We ran r2SCAN+rVV10 on (NH4)2ReBr6 [Fm-3m] and found that its formation energy is -0.57 eV/atom.
We ran DFT-r2SCAN on MgZrAu [P-62m] and found that its formation energy is -0.48 eV/atom.
We ran r2SCAN+rVV10 on Rb2NaCdCl5 [Cmc21] and found that its formation energy is -1.96 eV/atom.
We ran DFT-r2SCAN on KRh2In9 [P6/mmm] and found that its formation energy is -0.37 eV/atom.
We ran r2SCAN+rVV10 on struvite-type RbMgPO4·6H2O and found that its formation energy is -1.56 eV/atom.
When Ba2Cu3AuSb4 [P-4m2] is calculated with DFT-r2SCAN, the formation energy is -0.57 eV/atom.
When LaYRh [P21/c] is calculated with DFT-r2SCAN, the formation energy is -0.58 eV/atom.
We ran DFT-r2SCAN on Au2GeSb [R-3m] and found that its formation energy is 0.07 eV/atom.
We ran DFT-r2SCAN on AcRhF7 [P21] and found that its formation energy is -2.96 eV/atom.
We ran DFT-r2SCAN on WMn2Pt9 [P4/mmm] and found that its formation energy is -0.44 eV/atom.
We ran DFT-r2SCAN on CuMn10N8 [C2/m] and found that its formation energy is -0.47 eV/atom.
We ran DFT-r2SCAN on tetragonal sodium niobate [P4/mbm] and found that its formation energy is -2.73 eV/atom. In experiments on NaNbO3 (Pbcm), the formation enthalpy is -1315.9 kJ/mol (298 K).